Simulation summary

the aqueous cleavage of the Si-C bond of Si(OSiH3)(OH)2-CH3 (a cluster model of a low-k organosilicate) by HF, 3 further explicit waters, etchant at 1 mol/L, associative path by r²SCAN-D4/SMD//B3LYP-D4 (remark: this method missed its lab check) => Gibbs energy of activation at 25 °C taken as the largest increase from the reactants or any preceding minimum 146.2 kJ/mol, log₁₀(k_TST/s⁻¹) per bond (25 °C, [etchant] = 1 M) -12.8
aqueous silicon–silicon bond oxidation in the Si(SiH3)F2–SiH3 cluster model of Si with peracetic acid as the oxidizer, 3 more waters included explicitly, 1 mol dm⁻³ etchant, oxidation proceeds stepwise by r²SCAN-D4/SMD//B3LYP-D4 (remark: this method missed its lab check) => Gibbs energy of activation at 25 °C taken as the largest increase from the reactants or any preceding minimum 28.0 kJ/mol, log₁₀(k_TST/s⁻¹) per bond (25 °C, [etchant] = 1 M) 7.9
the aqueous cleavage of the Si-C bond of SiF3-CH(SiH3)2 (a cluster model of SiC or SiCO) by water, 3 further explicit waters, in pure water, a second alternative to the lowest path found, associative path by ωB97M-V/SMD//B3LYP-D4 (remark: this method missed its lab check) => Gibbs energy of activation at 25 °C taken as the largest increase from the reactants or any preceding minimum 159.7 kJ/mol
hydrolysis of the Si–H bond of SiF3-H in water, associative mechanism in pure water, 3 extra explicit H2O, alternative to the lowest-energy path found by PBE0-D3(BJ)/SMD//B3LYP-D4 (remark: this method missed its lab check; rough, as a constrained structure stands in for a saddle) => Gibbs energy of activation at 25 °C taken as the largest increase from the reactants or any preceding minimum 59.1 kJ/mol
the aqueous cleavage of the Si-N bond of Si(NH2)2F-NHSiH3 (a cluster model of silicon nitride) by HO2⁻ (keeping its O-O bond), 3 further explicit waters, etchant at 1 mol/L, associative path by r²SCAN-D4/SMD//B3LYP-D4 (remark: this method missed its lab check; probably overstates the barrier, as another protonated group would leave first; ωB97M-V's Si-N barriers are far below those from measured etch rates) => largest free energy barrier at 25 °C measured from the reactants or any preceding on- or off-pathway minimum 48.9 kJ/mol, log₁₀(k_TST/s⁻¹) per bond (25 °C, [etchant] = 1 M) 4.2
H3O⁺-assisted Si–O bond cleavage by HF in the low-k organosilicate cluster model Si(CH3)(OH)2-OSiH3 in aqueous solution, associative mechanism, not the lowest pathway located, 3 additional explicit waters, preformed etchant complex at 1 mol/L by DLPNO-CCSD(T)/CBS//B3LYP-D4 plus ωB97M-V/SMD solvation (remark: this method missed its lab check) => Gibbs energy of activation at 25 °C taken as the largest increase from the reactants or any preceding minimum 71.8 kJ/mol
aqueous-phase F⁻ attack that cleaves the Si–N bond of the SiN_x model cluster Si(NH2)3-NHSiH3, 3 additional explicit water molecules, 1 M etchant, associative mechanism by ωB97M-V/C-PCM//B3LYP-D4 (remark: this method missed its lab check; ωB97M-V's Si-N barriers are far below those from measured etch rates) => Gibbs energy of activation at 25 °C taken as the largest increase from the reactants or any preceding minimum 94.1 kJ/mol, log₁₀(k_TST/s⁻¹) per bond (25 °C, [etchant] = 1 M) -3.7
Ge–H bond oxidation in GeH(GeH3)2-H (germanium cluster model) by aqueous H2O2, etchant conc. 1 M, single-step oxidation, 4 added explicit H₂O by ωB97M-V/C-PCM//B3LYP-D4 (remark: this method missed its lab check; B3LYP-D4 and ωB97M-V disagree, so the saddle may be misplaced; probably too high, as this functional overestimates saddles with a long O-O bond; ωB97M-V's barriers for Ge and SiGe are far above those from measured etch rates) => Gibbs energy of activation at 25 °C taken as the largest increase from the reactants or any preceding minimum 165.5 kJ/mol, log₁₀(k_TST/s⁻¹) per bond (25 °C, [etchant] = 1 M) -16.2